[transition-state theory on r2SCAN+rVV10] Cu(100), with half a layer of Cl in fourfold hollows (c(2×2)), reaction H2 → H* + H* (on the surface's metal atoms), 1.01 nm² cell, gas at 10 Pa (remark: this method missed its lab check on barriers; assumes that the H is carried off; with estimated vibrations): log10 of net reaction events per site per second at 150 °C, disregarding competing reactions = -15.5, log10 of net reaction events per site per second at 250 °C, disregarding competing reactions = -12.1, log10 of net reaction events per site per second at 350 °C, disregarding competing reactions = -9.7, log10 of net reaction events per site per second at 450 °C, disregarding competing reactions = -8.0
[transition-state theory on optB88-vdW//r2SCAN+rVV10] clean (110) facet of W, reaction Mo(NMe2)4 → Mo(NMe2)3* + NMe2* (Mo(NMe2)4 = tetrakis(dimethylamido)molybdenum) at a full inhibitor layer of acetic acid (bound by AcOH → C2H3O2* + ½ H2; 7.4 per nm²), lateral cell area 1.48 nm², under 10 Pa of gas (remark: not checked against measurements; from a constrained structure, not a true saddle; the final products' energy is unknown; the inhibitors move aside, over an unknown barrier; with estimated vibrations): log10 of net reaction events per site per second at 150 °C, disregarding competing reactions = -95.7, log10 of net reaction events per site per second at 250 °C, disregarding competing reactions = -78.6, log10 of net reaction events per site per second at 350 °C, disregarding competing reactions = -66.9
[transition-state theory on ωB97M-V//r2SCAN+rVV10] a-Al2O3 with an OH site density of 7.2 sites/nm², reaction O-H* + HfI4 → O-HfI3* + HI, lateral cell area 1.11 nm², under 10 Pa of gas (remark: r2SCAN+rVV10 missed its lab check on sticking probabilities; a higher saddle may lie on the way; a lower path may exist; includes a surface proton's move; one patch of a glass that a learned potential made; other bonds change too; the slab has a lower form): log10 of net reaction events per site per second at 150 °C, disregarding competing reactions = -0.8, log10 of net reaction events per site per second at 250 °C, disregarding competing reactions = 2.2, log10 of net reaction events per site per second at 350 °C, disregarding competing reactions = 3.7, log10 of net reaction events per site per second at 450 °C, disregarding competing reactions = 3.9
[transition-state theory on HSE06-D3(BJ)//r2SCAN+rVV10] hydroxylated monoclinic ZrO2 (-111) surface with a bridging OH density of 4.5 nm⁻², reaction O-H* + Hf(NMe2)4 → O-Hf(NMe2)3* + HNMe2 (Hf(NMe2)4 = tetrakis(dimethylamido)hafnium) at a full inhibitor layer of aniline (bound by aniline + OH* → C6H6N* + H2O; 2.3 per nm²), lateral cell area 1.33 nm², under 10 Pa of gas (remark: not checked against measurements; from a constrained structure, not a true saddle; the top may be a constrained point on the way into the layer; with estimated vibrations): log10 of net reaction events per site per second at 150 °C, disregarding competing reactions = 4.0, log10 of net reaction events per site per second at 250 °C, disregarding competing reactions = 3.2, log10 of net reaction events per site per second at 350 °C, disregarding competing reactions = 2.2